Computed values

Formula & Space group & Case & Method & Remark & Result \\
\hline
iron selenide & P4/nmm & - & DFT (LDA) & doubtful & density of states within about 0.2 eV of the Fermi level 0.747 states/eV per atom; mean Fermi velocity 2.531 10⁵ m/s \\
TaWMoNi & F-43m & - & LAK & - & density of states within about 0.2 eV of the Fermi level 0.992 states/eV per atom; mean Fermi velocity 3.072 10⁵ m/s \\
SnSi$_4$C$_3$Ge$_2$ & R3m & P = 8 GPa & DFT (LDA) & - & density of states within about 0.2 eV of the Fermi level 0.168 states/eV per atom \\
Ag$_2$PdH$_4$ & I4/mmm & - & DFT (PBE) & - & density of states within about 0.2 eV of the Fermi level 0.042 states/eV per atom \\
Cu$_5$AuSn$_2$ & Amm2 & (010) biaxial strain, ε$_∥$ = +1%, ε$_⊥$ = 0 & DFT (LDA) & - & density of states within about 0.2 eV of the Fermi level 0.251 states/eV per atom \\
Sr2CuO2I2 & - & sheet, +1% biaxial strain in its plane & PW91 & doubtful & density of states within about 0.2 eV of the Fermi level 0.156 states/eV per atom \\
Sc4BN5 & R-3m & - & DFT (PBEsol) & - & density of states within about 0.2 eV of the Fermi level 0.016 states/eV per atom \\
ruthenium diboride & Pmmn & +1% strain applied along the [001] axis & SCAN & - & density of states within about 0.2 eV of the Fermi level 0.198 states/eV per atom \\
Sn2Pb3Si3 & P3m1 & - & optB86b-vdW & - & density of states within about 0.2 eV of the Fermi level 0.451 states/eV per atom \\
InPbSe2 & P4/mmm & on the lattice of InPbS2 & revPBE+D3(BJ) & - & density of states within about 0.2 eV of the Fermi level 0.301 states/eV per atom; mean Fermi velocity 6.249 10⁵ m/s \\
W$_3$GeSi$_5$ & Cm & +1.5% strain applied along the [010] axis & revTPSS & doubtful & density of states within about 0.2 eV of the Fermi level 0.091 states/eV per atom \\
Zn3Se2Te & P-3m1 & on the lattice of Sn3Se2Te & SCAN & - & density of states within about 0.2 eV of the Fermi level 0.341 states/eV per atom \\
Ag$_3$Cu$_3$Sn$_2$ & Pm & +2% strain applied along the [001] axis & PBE+D3(BJ) & - & density of states within about 0.2 eV of the Fermi level 0.259 states/eV per atom \\
PbSi$_2$ & P3m1 & - & DFT (PBE) & - & density of states within about 0.2 eV of the Fermi level 0.102 states/eV per atom; shear modulus (Hill average) 30.99 GPa; Young's modulus (Hill average) 77.33 GPa; elastic constant C11 94.27 GPa; elastic constant C12 31.02 GPa; elastic constant C13 26.15 GPa \\
Cd3Ga5 & Pmm2 & - & DFT (PBEsol) & - & density of states within about 0.2 eV of the Fermi level 0.358 states/eV per atom \\
SiPb & I$\bar{4}$m2 & - & LDA (VWN) & - & density of states within about 0.2 eV of the Fermi level 0.501 states/eV per atom; mean Fermi velocity 11.42 10⁵ m/s \\
R8 germanium & R$\bar{3}$ & (0001) biaxial strain, ε = +1.6% & GFN1-xTB (tight binding) & doubtful: the average over energy may be far from the value at the Fermi level itself, and can even change the other way & density of states within about 0.2 eV of the Fermi level 0.087 states/eV per atom \\
Mg$_6$Zn$_2$BN & P4/mmm & - & DFT (r2SCAN) & - & density of states within about 0.2 eV of the Fermi level 0.394 states/eV per atom; shear modulus (Hill average) 34.08 GPa; Young's modulus (Hill average) 86.51 GPa; elastic constant C11 131.2 GPa; elastic constant C12 23.33 GPa; elastic constant C13 30.73 GPa \\
SnGe$_7$ & Cm & (001) biaxial strain, ε = -2% & DFT (PBEsol) & - & density of states within about 0.2 eV of the Fermi level 0.034 states/eV per atom; energy relative to the unstrained cell 8.201 meV/atom; mean in-plane stress, positive in tension -2.665 GPa \\
selenium & Pm$\bar{3}$m & P = 1 GPa & DFT (PBE) & - & density of states within about 0.2 eV of the Fermi level 0.503 states/eV per atom; mean Fermi velocity 15.79 10⁵ m/s; enthalpy relative to the C2/m structure 7.85 meV/atom \\
zinc blende gallium bismuthide & F$\bar{4}$3m & - & WC & - & density of states within about 0.2 eV of the Fermi level 0.117 states/eV per atom \\
FeCoPtNi & Pmmm & (010) biaxial strain, ε = -2.4% & DFT (PBEsol) & - & density of states within about 0.2 eV of the Fermi level 0.698 states/eV per atom; mean Fermi velocity 3.897 10⁵ m/s; spin polarisation near the Fermi level -37.13 %; largest spin moment on one atom 2.828 μB; energy relative to the unstrained cell 13.37 meV/atom; mean in-plane stress, positive in tension -7.845 GPa \\
Hf$_3$Nb$_3$C$_4$ & P3m1 & - & DFT (r2SCAN) & - & density of states within about 0.2 eV of the Fermi level 0.427 states/eV per atom \\
Re$_2$SSe$_3$ & P3m1 & - & DFT (r2SCAN) & - & density of states within about 0.2 eV of the Fermi level 0.692 states/eV per atom \\
MoFe2B4 & Immm & - & LAK & - & density of states within about 0.2 eV of the Fermi level 0.457 states/eV per atom; spin polarisation near the Fermi level -10.61 %; largest spin moment on one atom 1.697 μB \\
ScMnCo & Imma & - & DFT (r2SCAN) & not the ground state & density of states within about 0.2 eV of the Fermi level 0.790 states/eV per atom; spin polarisation near the Fermi level -23.21 %; largest spin moment on one atom 1.875 μB \\
NbRuO$_4$ & Cmmm & - & PBE+U & - & density of states within about 0.2 eV of the Fermi level 0.572 states/eV per atom; spin polarisation near the Fermi level -44.78 %; largest spin moment on one atom 0.612 μB \\
FeI2 & - & sheet, +2.4% biaxial strain in its plane & DFT (r2SCAN) & - & density of states within about 0.2 eV of the Fermi level 1.038 states/eV per atom; spin polarisation near the Fermi level -100 %; largest spin moment on one atom 3.444 μB; mean in-plane stress, positive in tension 1.063 N/m \\
Zr$_3$MoN$_4$ & Cmmm & P = 6 GPa & DFT (PBEsol) & - & density of states within about 0.2 eV of the Fermi level 0.312 states/eV per atom \\
Ta$_4$NbN$_5$ & Amm2 & - & DFT (PBEsol) & - & density of states within about 0.2 eV of the Fermi level 0.045 states/eV per atom \\
TiAuCu$_2$ & P4/mmm & (001) biaxial strain, ε = -3% & DFT (PBE) & - & density of states within about 0.2 eV of the Fermi level 0.716 states/eV per atom; spin polarisation near the Fermi level 22.67 %; largest spin moment on one atom 0.353 μB \\
IrPtSi$_2$ & Pmn2$_1$ & -0.5% strain applied along the [100] axis & DFT (r2SCAN) & - & density of states within about 0.2 eV of the Fermi level 0.121 states/eV per atom; energy relative to the unstrained cell 0.279 meV/atom; uniaxial stress, positive in tension -1.237 GPa \\